Task: estimate the PBE-D3 result for Zr in LEV-type silica with 2 Ge.
Answer: binding energy Eb of adsorbed CH3CN 86.1 kJ/mol, volumetric mass density 1.72 g/cc and maximum free sphere diameter Df 3.1 angstrom